PW91 gives monoclinic GeCSe4 [Cc] a hole mass (harmonic mean over directions) of 1.026 m_e.